a single Rh adatom at a B step (with a triangular microfacet) of Rh(111) by transition-state theory on r2SCAN+rVV10 with PBEsol's prefactor (remark: this method missed its lab check on barriers; the slab's magnetism may be an artefact) -> rate per path of hopping on the terrace (25 °C) 8.7e+08 s⁻¹, rate per path of hopping on the terrace (100 °C) 4.2e+09 s⁻¹, rate per path of hopping on the terrace (250 °C) 2.5e+10 s⁻¹, rate per path of hopping on the terrace (400 °C) 6.8e+10 s⁻¹
single Cu adatom at an Mn-substituted B-type step of Cu(111), with every second edge atom replaced by Mn by transition-state theory on RPBE with PBEsol's prefactor (remark: the same calculation in r2SCAN+rVV10 missed its lab check on barriers; the added element's arrangement is assumed) -> rate per path of hopping on the terrace (25 °C) 7.1e+10 s⁻¹